Calculated properties

L12 PtCu$_{3}$, (001) surface orientation, [100] transport direction, no grain boundaries, purely diffuse surface scattering by r2SCAN + a Boltzmann size-effect model (remark: not checked against measurements; its bulk resistivity comes from a calculation that missed its lab check) => square-wire resistivity at 295 K (5 nm wide) 17.1 μΩ cm, square-wire resistivity at 295 K (10 nm wide) 10.4 μΩ cm, square-wire resistivity at 295 K (20 nm wide) 6.83 μΩ cm
gaseous Sn, name: tin atom by ωB97M-V//ωB97X-D3(BJ) (remark: not checked against measurements; an atom's spin-orbit lowering may be too small) => adiabatic electron affinity 1.11 eV
ruthenium aluminide (RuAl) (space group Pm$\bar{3}$m), Ni substitutional on Ru ($\mathrm{Ni_{Ru}}$) by LAK + defect scattering theory (remark: not checked against measurements) => residual resistivity in the dilute limit 1.84 μΩ cm per at.%
NF$_{3}$ adsorbed on amorphous SiO$_{2}$ functionalized with Si-CH$_{3}$ groups at 4.1 per nm², coverage 0.69 per nm², reacted: split into CH3NF2 (with CH3 from the surface, unbound) and F (on Si), 1 F-N bond opened by r2SCAN+rVV10 (remark: not checked against measurements; one small patch, and a learned potential made the glass; other products may be lower) => reactive adsorption energy from the gas (negative if exothermic) -3.46 eV
clean (110)-oriented GaAs surface, surface As atom (bonded to 3 Ga, and to Si of the adsorbate; 0.4 Å below the adsorbate-free surface's top heavy atom) beside reacted SiCl4 (split into Cl3Si (on As) and Cl (on Ga)), 0.74 nm⁻² coverage by HSE06 ΔSCF on r2SCAN+rVV10 geometries (remark: its lab check passed, but had no case like this; its calibration, in a metal, may not carry over; other products may be lower) => core-level As 3d5/2 binding energy (from the vacuum level of the adsorbate-free surface, calibrated to one measured line) 46.41 eV
bare Mo(110) surface, reaction HfCl4 → HfCl3* + Cl* at a full inhibitor layer of (dimethylamino)trimethylsilane (bound by SiMe3(NMe2) → SiC5H14N* + ½ H2; 2.0 per nm²), surface cell area 1.54 nm² by optB88-vdW//r2SCAN+rVV10 (remark: not checked against measurements; other bonds change too; the inhibitors move aside, over an unknown barrier) => reaction energy (from the separated reactants to the adsorbed products) -1.53 eV
gas-phase reaction TaBr5 + HF → TaFBr4 + HBr by ωB97M(2)//PBE0-D3(BJ) (remark: not checked against measurements; the reactants first form a complex; the barrier from the reactants' complex may be much higher) => activation enthalpy at 298 K (one step, from separated reactants) 3.8 kJ/mol
clean Si0.75Ge0.25(001)-2×1, strained to the lattice of Si (−1.0%), reaction B (adatom) + Si (top layer) → B (top layer) + Si (adatom) (an adatom's exchange into the top layer), 2.36 nm² cell by RPBE//r2SCAN+rVV10 (remark: not checked against measurements; one random arrangement of the alloy) => activation barrier 0.87 eV, reverse barrier 1.34 eV
N on O's site in amorphous In-Zn oxide (In:Zn = 1:1), at an O site originally bonded to Zn at 1.93 Å, Zn at 1.95 Å, In at 2.05 Å, Zn at 2.18 Å by HSE06 (remark: a learned potential made the glass; not checked against measurements, and a related check on crystals missed; one site in one model) => reaction energy of filling the O vacancy (negative if favourable) (from ½N2, charge 0 when empty and -1 when filled, Fermi level at the conduction band minimum) 1.47 eV, reaction energy of filling the O vacancy (negative if favourable) (from ½N2, charge +2 when empty and -1 when filled, Fermi level at the conduction band minimum) 1.90 eV
an isolated pair of neutral N and Pt atoms, lowest electronic state found, positive if the Pt end is positive by scalar-relativistic r2SCAN => dipole moment (0.5 Å apart) -1.65 D, dipole moment (0.6 Å apart) -1.63 D, dipole moment (0.7 Å apart) -3.86 D, dipole moment (0.8 Å apart) -3.21 D, dipole moment (0.9 Å apart) -2.66 D, dipole moment (1 Å apart) -2.03 D
Y2Ru3Ge5 (space group Ibam), r2SCAN structure, axes c < a < b by r2SCAN + spin-orbit coupling => product ρλ of resistivity and mean free path (constant mean free path, along a) 94.0 ×10⁻¹⁶ Ω m², product ρλ of resistivity and mean free path (constant mean free path, along b) 234 ×10⁻¹⁶ Ω m², product ρλ of resistivity and mean free path (constant mean free path, along c) 55.0 ×10⁻¹⁶ Ω m², product ρλ of resistivity and mean free path (constant mean free path, from the conductivity's mean over directions) 90.7 ×10⁻¹⁶ Ω m²
surface reaction COOH_ads → CO_ads + OH_ads over Rh(211) by rev-vdW-DF2 => C-O distance in the transition state (breaking bond) 1.74 Å, magnitude of the transition state's imaginary frequency (rigid slab) 322 cm-1, net Bader charge on the adsorbate in the transition state -0.39 e, zero-point correction to the forward barrier -0.08 eV